Computed values

Within r2SCAN+rVV10 shifted to the HSE06 gap, KNaNpSe3 (P21/m) is found to have a RI at 589 nm (vibration direction 33° from a) of 2.48, a principal refractive index at 589 nm (12° from b) of 2.57 and a refractive index at 34° from [001] at a wavelength of 589 nm of 3.03.
Cs6SnCl8 (#148) was studied in r2SCAN+rVV10 shifted to the HSE06 gap, where its RI at 589 nm (polarization ⊥ c) equals 1.75 and its real part of the refractive index for E ∥ c at 589 nm equals 1.74.
Within r2SCAN shifted to the HSE06 gap, Ag2Zn(SCN)4 (C2/c) is found to have a refractive index at 3° from [001] at a wavelength of 589 nm of 1.79, a refractive index along the b axis at 589 nm of 1.98 and a refractive index at 589 nm nearly normal to the bc plane of 2.18.
Mg7SiN6 (#72) was studied in r2SCAN shifted to the HSE06 gap, where its n (E ∥ a, λ = 589 nm) equals 2.21, its refractive index along the b axis at 589 nm equals 2.19 and its real part of the refractive index for E ∥ c at 589 nm equals 2.23.
Within r2SCAN+U shifted to the HSE06 gap, KCoCrF6 (P-1) is found to have a refractive index at 60° from [001] at a wavelength of 589 nm of 1.47, a refractive index at 50° from [001] at a wavelength of 589 nm of 1.49 and a RI at 589 nm (vibration direction 8° from a) of 1.49.
Within r2SCAN shifted to the HSE06 gap, Ba3Np2O7 (#139) is found to have a RI at 589 nm (polarization ⊥ c) of 2.06 and a real part of the refractive index for E ∥ c at 589 nm of 2.09.
Ti4O7 (#1) was studied in r2SCAN+U shifted to the HSE06 gap, where its principal refractive index at 589 nm (53° from b) equals 1.61, its refractive index at 36° from [001] at a wavelength of 589 nm equals 1.98 and its RI at 589 nm (vibration direction 37° from a) equals 2.16.
Within r2SCAN+rVV10 shifted to the HSE06 gap, RbBa4P3O (#140) is found to have a RI at 589 nm (polarization ⊥ c) of 2.94 and a real part of the refractive index for E ∥ c at 589 nm of 2.83.
SrGe2Br6 (P21/c) was studied in r2SCAN+rVV10 shifted to the HSE06 gap, where its refractive index along the b axis at 589 nm equals 2.12, its refractive index at 49° from [001] at a wavelength of 589 nm equals 2.17 and its RI at 589 nm (vibration direction 19° from a) equals 2.21.
CaAlCl5 (#15) was studied in r2SCAN+rVV10 shifted to the HSE06 gap, where its refractive index at 589 nm nearly normal to the bc plane equals 1.63, its refractive index along the b axis at 589 nm equals 1.64 and its refractive index at 7° from [001] at a wavelength of 589 nm equals 1.66.
Within r2SCAN+rVV10 shifted to the HSE06 gap, KZnInP2 (#12) is found to have a refractive index at 4° from [001] at a wavelength of 589 nm of 3.07, a refractive index along the b axis at 589 nm of 3.12 and a refractive index at 589 nm nearly normal to the bc plane of 3.50.
Pr2GaSbO7 (Imma) was studied in r2SCAN shifted to the HSE06 gap, where its n (E ∥ a, λ = 589 nm) equals 2.05, its refractive index along the b axis at 589 nm equals 2.02 and its real part of the refractive index for E ∥ c at 589 nm equals 2.03.